When the (010) face of ordered Cd$_{0.25}$Hg$_{0.25}$Zn$_{0.5}$Te in No. 8 (6.6 Å film) is calculated with HSE12, the ionization energy is 5.96 eV.
We ran PBEsol on PtV$_3$N in No. 12 and found that its bulk modulus is 258 GPa.
When a Sc atom occupying a Ti lattice site in Zn$_6$AgTi in No. 123 (1 in 4) is calculated with HSE06, the substitution energy is -0.44 eV.
We ran PBEsol on a Te atom occupying an I lattice site in ordered NaBr$_{0.25}$I$_{0.75}$ in No. 221 (1 in 12) and found that its calculated widest gap near the Fermi level is 2.801 eV and its calculated gap between filled and empty levels is 0.092 eV.
We ran r2SCAN on the (11$\bar{2}$0) face of BiCo$_2$O$_6$ in No. 162 (9.7 Å film) and found that its net magnetic moment is 0.27 μB/atom.
We ran HSE06 on IrBa$_3$O$_6$ in No. 12 and found that its net magnetic moment is 0.30 μB/atom.
We ran HSEsol on the (11$\bar{2}$0) face of MAX-phase V$_2$CGe (7.4 Å film) (remark: doubtful: it includes the strain energy of another functional's geometry) and found that its surface energy is 2.85 J/m2.
We ran LDA on an As atom occupying a Te lattice site in ZnFr$_2$Te$_2$ in No. 15 (1 in 12) and found that its net spin moment of the cell is 1.002 μB and its largest spin moment on one atom is 0.291 μB.
We ran EV93 on the (110) face of Ir$_5$Cr in No. 123 (7.6 Å film) and found that its density of states within about 0.2 eV of the Fermi level is 1.433 states/eV per atom, its spin polarisation near the Fermi level is 8.35 % and its largest spin moment on one atom is 2.872 μB.
When a neutral Ba vacancy defect in ScBaB$_2$O$_6$ in No. 148 (40-atom cell) is calculated with r2SCAN+D3(BJ)+SOC, the density of states within about 0.4 eV of the Fermi level is 0.508 states/eV per atom.
When Au substituting for Ni (next to 3 Fe and 9 Ni) in FeCo3Ni8 in P-31m (1 in 24) is calculated with PBEsol (remark: doubtful), the net spin moment of the cell is 37.61 μB.
When a Cl atom occupying a S lattice site in VCuK$_2$S$_4$ in No. 70 (1 in 16) is calculated with r2SCAN, the net spin moment of the cell is 1 μB and the largest spin moment on one atom is 0.930 μB.
When the (10-10) surface of NbMoCo4 in P-3m1 (4.0 Å film) is calculated with PBEsol, the mean distance to the nearest neighbour is 2.341 Å, the distance between the film's outermost nuclei is 2.739 Å and the shortest distance between two atoms is 2.279 Å.
We ran HSE06 on MoZrHfN$_3$ in No. 187 and found that its density of states within about 0.4 eV of the Fermi level is 0.423 states/eV per atom.
We ran PBEsol on Cs2AgPbBr6 in I4/m and found that its bulk modulus is 27 GPa.
We ran rVV10 on a neutral Ge vacancy defect (site 3 of 10) in Ge$_5$Si$_2$ in No. 160 (42-atom cell, Si-rich) (remark: doubtful: it includes the strain energy of another functional's geometry) and found that its formation energy is 1.25 eV.
When a neutral Ba vacancy defect (8-fold site) in AlBa$_2$Te$_4$ in No. 11 (28-atom cell) is calculated with HSE06 (remark: doubtful: the cells may differ in a second way, such as a distortion that only some of them made, so their differences needn't come from the stated change), the density of states within about 0.4 eV of the Fermi level is 0.357 states/eV per atom.
When Re substituting for Si in Nb5Si3 in P63/mcm (1 in 12) is calculated with PBEsol, the density of states within about 0.4 eV of the Fermi level is 0.716 states/eV per atom.
We ran MACE-MPA-0 (machine-learned potential) on Nb$_5$S$_2$ in No. 139 and found that its bulk modulus is 99 GPa.
We ran PET-OMat-S (machine-learned potential) on an Y atom occupying a Zr lattice site in ordered MgHf$_{0.5}$Zr$_{0.5}$N$_2$ in No. 10 (1 in 4) and found that its substitution energy is 1.73 eV.
When the (010) face of ordered PbS$_{0.2}$Se$_{0.6}$Te$_{0.2}$ in No. 8 (4.3 Å film) is calculated with PBEsol, the surface energy is 0.27 J/m2.
When the (100) face of TlFr$_4$Br$_5$ in No. 79 (11.3 Å film) is calculated with PBEsol, the surface energy is 0.11 J/m2.
We ran HSE06 on the (100) face of Au$_6$NiPd in No. 139 (8.1 Å film) (remark: doubtful: it includes the strain energy of another functional's geometry) and found that its surface energy is 1.11 J/m2.
When the (100) face of RhCaSi in No. 129 (6.1 Å film) is calculated with HSE06 (remark: doubtful), the density of states within about 0.2 eV of the Fermi level is 0.536 states/eV per atom.